Calculated properties

α-quartz silica, native Si interstitial (Siᵢ), spin magnetic moments of 0 and 1 μB in charge states +2 and +1, respectively, metastable in charge state +1 | r2SCAN (remark: this method missed its lab check) | (+2/+1) defect level above the top of the valence band 3.88 eV | (+2/+1) defect level below the bottom of the conduction band 2.72 eV
free-standing SnO monolayer with an Au adatom | r2SCAN+rVV10 + spin-orbit coupling (remark: such values missed their lab check) | (+2/+1) defect level above the top of the valence band -0.64 eV | (+2/+1) defect level below the bottom of the conduction band 4.04 eV | (+2/+1) charge transition level relative to the vacuum level -6.50 eV | (+1/0) defect level above the top of the valence band 1.08 eV | (+1/0) defect level below the bottom of the conduction band 2.33 eV | (+1/0) charge transition level relative to the vacuum level -4.78 eV
intralayer C interstitial in free-standing monolayer 1T-HfS₂ | r2SCAN+rVV10 + spin-orbit coupling (remark: the same atoms are lower as another defect; such values missed their lab check) | (0/-1) defect level above the top of the valence band 1.98 eV | (0/-1) defect level below the bottom of the conduction band -0.41 eV | (0/-1) charge transition level relative to the vacuum level -4.66 eV | (+2/0) defect level above the top of the valence band 0.39 eV | (+2/0) defect level below the bottom of the conduction band 1.17 eV | (+2/0) charge transition level relative to the vacuum level -6.25 eV
HfZrO4 (Cmmm), interstitial Ta | DD-RSH-CAM (remark: a lower state may be missing; spin-orbit coupling matters here, and is left out; less sure for a partly filled d or f shell; this method missed its lab check) | (0/-1) defect level above the top of the valence band 5.52 eV | (0/-1) defect level below the bottom of the conduction band 0.93 eV
beta-Si3N4 (P63/m), interstitial Al | r2SCAN with HSE06 band edges (remark: a lower state may be missing; an unsure finite-size correction; a charge may not be stable; the host's gap may be too narrow) | (+3/+2) defect level above the top of the valence band 1.52 eV | (+3/+2) defect level below the bottom of the conduction band 4.25 eV
AlSb (aluminum antimonide) (F4̄3m), Cl on the Sb site (ClSb) | HSE06 (remark: a charge may not be stable; spin-orbit coupling matters here, and is left out) | (0/-2) defect level above the top of the valence band 1.52 eV | (0/-2) defect level below the bottom of the conduction band 0.24 eV
vacancy of Te beside a vacancy of Te across the layer in free-standing monolayer 2H-MoTe2 | dielectric-dependent range-separated hybrid r2SCAN (remark: the defect holds the carrier little better than the perfect sheet does; such values missed their lab check) | (-1/-2) defect level above the top of the valence band 2.03 eV | (-1/-2) defect level below the bottom of the conduction band -0.13 eV | (-1/-2) charge transition level relative to the vacuum level -3.37 eV
silicon-I, substitutional Cd (CdSi), most stable geometry for each charge state | r2SCAN (remark: the spin is unsure) | (+1/0) defect level above the top of the valence band 0.05 eV | pressure derivative of the (+1/0) level position above the valence-band maximum -4 meV/GPa | pressure dependence of the (+1/0) level depth below EC, d(EC − ET)/dP -13 meV/GPa
Al adatom on free-standing monolayer 2H-MoS₂ | rev-vdW-DF2 (remark: depends on the cell's size; a carrier spreads over the cell; such values missed their lab check) | (+1/0) defect level above the top of the valence band 1.32 eV | (+1/0) defect level below the bottom of the conduction band 0.41 eV | (+1/0) charge transition level relative to the vacuum level -4.84 eV
Al7BN8 (Cm), interstitial H, an ordered alloy | G₀W₀@r2SCAN + r2SCAN relaxation energies (remark: a lower state may be missing; the host's gap may be too narrow; not converged with the cell's size; not checked against measurements) | (+1/-1) defect level above the top of the valence band 3.78 eV
Ti adatom on free-standing penta-PdS₂ monolayer | r2SCAN+rVV10 (remark: such values missed their lab check) | (+1/0) defect level above the top of the valence band -0.91 eV | (+1/0) defect level below the bottom of the conduction band 2.34 eV | (+1/0) charge transition level relative to the vacuum level -6.66 eV | (0/-1) defect level above the top of the valence band 1.24 eV | (0/-1) defect level below the bottom of the conduction band 0.20 eV | (0/-1) charge transition level relative to the vacuum level -4.52 eV
monoclinic hafnium oxide, Mn on the Hf site (MnHf), N↑ − N↓ equivalent to 3 μB at q = 0 and 4 μB at q = -1 | DD-r2SCAN | (0/-1) defect level above the top of the valence band 2.22 eV | (0/-1) defect level below the bottom of the conduction band 4.36 eV
alpha-Al2O3 (R-3c), interstitial Cl | G₀W₀@r2SCAN + r2SCAN relaxation energies (remark: a lower state may be missing; the guest may have taken a host atom's site; the host's gap may be too narrow; the carriers probably lie mostly on the host's atoms; not converged with the cell's size; not checked against measurements) | (+1/-1) defect level above the top of the valence band 4.37 eV
bixbyite indium oxide (Ia3̄), Ni on the In site (NiIn), In site with 6 O ligands, mean bond length 2.18 Å, net spin moment 1 μB when the charge is 0 and 2 μB when it is -1 | r2SCAN (remark: this method missed its lab check) | (0/-1) defect level above the top of the valence band 1.30 eV | (0/-1) defect level below the bottom of the conduction band 0.37 eV
interstitial Ba atom in OSG (SiCOH) with two methyl groups per three Si atoms, average of the lowest-energy sites of the cells | HSE06 on r2SCAN geometries (remark: not checked against measurements; the glass is a bond-switching model) | (+2/0) defect level above the top of the valence band 4.75 eV
ferroelectric LiNbO3 (R3c), S on O's site | DD-RSH-CAM (remark: a less sure level) | (+2/0) defect level above the top of the valence band 3.51 eV | (+2/0) defect level below the bottom of the conduction band 2.78 eV
monoclinic gallium oxide, missing Ga atom (VGa), Ga site in a shell of 4 O, mean radius 1.84 Å, charge states -1 and -2 with net moments of 2 μB and 1 μB respectively, the -1 state being metastable | HISS (remark: one charge is never the lowest (negative U); this method missed its lab check) | (-1/-2) defect level above the top of the valence band 2.14 eV | (-1/-2) defect level below the bottom of the conduction band 3.25 eV
single N atom adsorbed on the S side of free-standing 2H Janus MoSSe monolayer | dielectric-dependent range-separated hybrid r2SCAN (remark: the same atoms are lower as another defect; such values missed their lab check) | (+1/0) defect level above the top of the valence band 0.95 eV | (+1/0) defect level below the bottom of the conduction band 1.64 eV | (+1/0) charge transition level relative to the vacuum level -5.38 eV | (0/-1) defect level above the top of the valence band 1.75 eV | (0/-1) defect level below the bottom of the conduction band 0.84 eV | (0/-1) charge transition level relative to the vacuum level -4.58 eV
ordered In₀.₁₂₅Al₀.₈₇₅N (Cm), Mo on the In site (MoIn), ordered alloy | DD-RSH-CAM (remark: less sure for a partly filled d or f shell) | (0/-1) defect level above the top of the valence band 4.72 eV | (0/-1) defect level below the bottom of the conduction band 0.50 eV
wurtzite gallium nitride, vanadium on the Ga site | HSE06 (remark: less sure for a partly filled d or f shell; the host's gap may be too narrow; this method missed its lab check) | (+2/+1) defect level above the top of the valence band 1.00 eV | (+2/+1) defect level below the bottom of the conduction band 2.22 eV | (+1/0) defect level above the top of the valence band 1.71 eV | (+1/0) defect level below the bottom of the conduction band 1.50 eV
N_O in a-InGaZnO₄, O site, defect-free cell: d(O–Ga) = 1.85 Å, d(O–Zn) = 2.05 Å, d(O–In) = 2.16, 2.55 Å | HSE06 (remark: a learned potential made the glass; not checked against measurements, and a related check on crystals missed; one site in one model) | (+1/-1) defect level above the top of the valence band 1.55 eV
BN (boron nitride) (F4̄3m), Cl on the N site (ClN) | r2SCAN with HSE06 band edges (remark: an unsure finite-size correction; the host's gap may be too narrow) | (+2/+1) defect level above the top of the valence band 4.54 eV | (+2/+1) defect level below the bottom of the conduction band 1.25 eV
WO₃ (tungsten trioxide) (P2₁/c), Ru on the W site (RuW) | HSE06 (remark: less sure for a partly filled d or f shell; a charge may not be stable; a lower state may be missing; the host's gap is unsure) | (-3/-4) defect level above the top of the valence band 2.94 eV | (-3/-4) defect level below the bottom of the conduction band 0.17 eV
ZB indium arsenide, K interstitial (Kᵢ) | DD-RSH-CAM + a hydrogenic model with r2SCAN's band mass (remark: a lower state may be missing; spin-orbit coupling matters here, and is left out; this method missed its lab check) | (+1/0) defect level above the top of the valence band 0.53 eV | (+1/0) defect level below the bottom of the conduction band 0.00 eV